Calculated properties

supported Au_5 cluster on θ-TaN(0001) terminated by a complete NH layer at the next N positions, before reaction with the surface | PBEsol (remark: the same calculation in r2SCAN+rVV10 missed its lab check; a larger cell may hold a lower, longer shape; an idealized termination) | energy of the heaped or upright form less the flat-lying form 0.32 eV
Cu6/Al(111), before reaction with the surface | RPBE (remark: the same calculation in r2SCAN+rVV10 missed its lab check) | energy of the heaped or upright form less the flat-lying form 0.61 eV
a 5-atom Pt cluster on graphene, unreacted with the surface | r2SCAN+rVV10 (remark: this method missed its lab check; the flat form may be barely stable, or a saddle) | energy of the heaped or upright form less the flat-lying form -1.81 eV
6-atom Ru cluster on TiN(111) terminated by a complete O layer at the positions of the next N layer, before reaction with the surface | r2SCAN+rVV10 (remark: this method missed its lab check; an idealized termination) | energy of the heaped or upright form less the flat-lying form -2.16 eV
Rh_2/ML-MoSe2 (ML = monolayer), before reaction with the surface | HSE06+D3(BJ)//r2SCAN+rVV10 (remark: the same calculation in r2SCAN+rVV10 missed its lab check; rests on an intact structure that is metastable against reacting with the surface) | energy of the heaped or upright form less the flat-lying form 1.34 eV
Cu4 supported on Si(100)-2×1 saturated with OH and H (one of each per dimer, all OH on the same side of the row), before reaction with the surface | rev-vdW-DF2 (remark: the same calculation in r2SCAN+rVV10 missed its lab check; an atom lies within the surface; may include a change of the surface itself; rests on an intact structure that is metastable against reacting with the surface; the flat form isn't level) | energy of the heaped or upright form less the flat-lying form 0.09 eV
a 6-atom Cu cluster on monolayer WS2, unreacted with the surface | HSE06+D3(BJ)//r2SCAN+rVV10 (remark: the same calculation in r2SCAN+rVV10 missed its lab check; the flat form isn't level) | energy of the heaped or upright form less the flat-lying form -0.17 eV
6-atom W nanocluster on bare Si-Co-Si-terminated CoSi2(111), before reaction with the surface | RPBE (remark: the same calculation in r2SCAN+rVV10 missed its lab check; rests on an intact structure that is metastable against reacting with the surface; the flat form isn't level) | energy of the heaped or upright form less the flat-lying form -0.36 eV
Ru_3/m-HfO2(-111) (clean surface), before reaction with the surface | rev-vdW-DF2 (remark: the same calculation in r2SCAN+rVV10 missed its lab check; the flat form isn't level) | energy of the heaped or upright form less the flat-lying form 0.34 eV
a 5-atom Ru cluster on bare tetragonal W2N(001), of the β-Mo2N type, unreacted with the surface | r2SCAN+rVV10 (remark: this method missed its lab check; a larger cell may hold a lower, longer shape; rests on an intact structure that is metastable against reacting with the surface; the slab's magnetism may be an artefact; the surface is metastable, as it has a lower form) | energy of the heaped or upright form less the flat-lying form 1.03 eV
Ag6 adsorbed on clean wurtzite ZnO(10-10), before reaction with the surface | r2SCAN+rVV10 (remark: this method missed its lab check) | energy of the heaped or upright form less the flat-lying form 0.11 eV
adsorbed Al 4-mer on O-modified Ru(0001) (2×2 adlayer, θ = 1/4, hcp threefold sites), before reaction with the surface | RPBE (remark: the same calculation in r2SCAN+rVV10 missed its lab check; a larger cell may hold a lower, longer shape; rests on an intact structure that is metastable against reacting with the surface) | energy of the heaped or upright form less the flat-lying form 0.69 eV